Computed values

Hf at the In position in indium bismuthide (space group P4/nmm, No. 129) (substituted fraction x = 1/16) was studied in BLYP, where its density of states within about 0.4 eV of the Fermi level equals 0.326 states/eV per atom.
Within LDA, a (100)-oriented surface of Nb-Pd compound Nb2Pd (space group I4/mcm, No. 140) (film thickness 6.3 Å) is found to have a density of states within about 0.2 eV of the Fermi level of 1.229 states/eV per atom.
Sn substituting for As in La2Pd2PAsO2 (space group P4mm) (1 in 4) was studied in r2SCAN, where its density of states within about 0.4 eV of the Fermi level equals 0.344 states/eV per atom.
Cl at the C position in CV2 (space group P-3m1, No. 164) (substituted fraction x = 1/9) was studied in PBEsol+DMFT, where its largest lasting moment of a d shell in the paramagnet equals 0.139 μB and its largest instantaneous moment of a d shell equals 1.828 μB.
Within r2SCAN, the Ca-Ni-Ga compound Ca3Ni2Ga3 (space group P-1, No. 2) is found to have a density of states within about 0.4 eV of the Fermi level of 0.481 states/eV per atom.
A (001)-oriented surface of Rh-Pt-Pd compound RhPt8Pd2 (space group C2/m, No. 12) (film thickness 17.8 Å) was studied in r2SCAN+D3(BJ)-ATM, where its density of states within about 0.2 eV of the Fermi level equals 1.704 states/eV per atom.
Within r2SCAN, a neutral Al vacancy (site 1 of 2) in TiAl3N4 (space group I4/mmm) (40-atom cell) is found to have a mean outward shift of the defect site's first shell of neighbours of 0.131 Å and a largest shift of a host atom of 0.132 Å.
Y3MnAl3Si2 (yttrium manganese aluminum silicide) (space group P-62m, No. 189) was studied in PBEsol+DMFT (remark: not the ground state), where its largest lasting moment of a d shell in the paramagnet equals 2.312 μB and its largest instantaneous moment of a d shell equals 2.786 μB.
Sc6Al2O (scandium aluminum oxide) (space group Fm-3m, No. 225) was studied in optPBE-vdW (remark: doubtful: it includes the strain energy of another functional's geometry), where its formation energy equals -1.0 eV/atom.
A (11-20)-oriented surface of Ta-W-Mo-Al compound TaWMo4Al2 (space group R-3m, No. 166) (film thickness 11.1 Å) was studied in SOGGA, where its work function equals 4.6 eV.
Within PBEsol, a neutral Ca vacancy in Ca2AuCu3Ge4 (calcium gold copper germanide) (space group P-4m2, No. 115) (30-atom supercell) is found to have a density of states within about 0.4 eV of the Fermi level of 0.421 states/eV per atom.
Within N12-SX, a sheet of InPbClI2 (space group Cmcm) (1 layer) is found to have an electron affinity of 2.8 eV.
Within BEEF-vdW, a (110)-oriented surface of Y-Sc-Al compound YSc2Al (space group P4mm, No. 99) (film thickness 7.0 Å) (remark: doubtful: it includes the strain energy of another functional's geometry) is found to have a surface energy of 1.2 J/m2.
Within OFR2, Cu3AlGa2Te6 (space group P31m) (remark: doubtful: it includes the strain energy of another functional's geometry) is found to have a formation energy of -0.2 eV/atom.
NaCsPH(11-20) (space group P3m1, No. 156) (film thickness 15.2 Å) was studied in HISS (remark: doubtful: it includes the strain energy of another functional's geometry), where its surface energy equals 0.3 J/m2.
AcAt3 (space group P63/m, No. 176) was studied in HSE06, where its lattice constant a equals 9.282 Å, its lattice constant c equals 4.963 Å, its density equals 7.685 g/cm³, its mean distance to the nearest neighbour equals 3.499 Å and its shortest distance between two atoms equals 3.499 Å.
Within LDA, a neutral S vacancy in MnC2N2S2 (space group P-1, No. 2) (pure-element reservoirs, 28-atom supercell) (remark: doubtful: it includes the strain energy of another functional's geometry) is found to have a formation energy of 1.9 eV.
Within r2SCAN+D4, a neutral B vacancy in MgBa2B2S6 (space group C2/m, No. 12) (pure-element reservoirs, 33-atom supercell) is found to have a formation energy of 3.5 eV.
The (100) surface of Zr8Au (space group I4/mmm) (9.6 Å film) was studied in HISS (remark: doubtful: it includes the strain energy of another functional's geometry), where its surface energy equals 1.9 J/m2.
Within BEEF-vdW, Al at the Pt position in Sc-Rh-Pt-Pd compound Sc4RhPt2Pd (space group R-3m, No. 166) (substituted fraction x = 1/8) is found to have a substitution energy of 1.6 eV.
Within r2SCAN+D3(BJ), I substituting for Se in Ge2S3Se (space group Cm) (25% I) is found to have a lattice constant b of 5.954 Å, a lattice constant c of 5.894 Å, a mean distance from the doped site to its 2 nearest neighbours of 2.745 Å and a change in volume per atom of 1.967 %.
cesium tribromide(11-20) (space group R-3m, No. 166) (film thickness 16.0 Å) was studied in WC, where its electron affinity equals 4.3 eV.
indium nitride (space group P42/mnm, No. 136) was studied in r2SCAN, where its density equals 6.540 g/cm³, its mean distance to the nearest neighbour equals 2.135 Å, its lattice constant a equals 6.069 Å, its lattice constant c equals 3.552 Å and its mean distance from In to its 4 nearest neighbours equals 2.166 Å. In the lab, InN (hexagonal, P63mc) shows a density of 6.88 g/cm³ (298 K).
Si at the As position in Sc3AsS2 (space group P-3m1, No. 164) (substituted fraction x = 1/4) was studied in r2SCAN+SOC, where its density of states within about 0.4 eV of the Fermi level equals 0.408 states/eV per atom.